DFT results

rhombohedral GeSb2Te4 (R3m)
functional: LDA
atomic volume: 29.8 Å³ per atom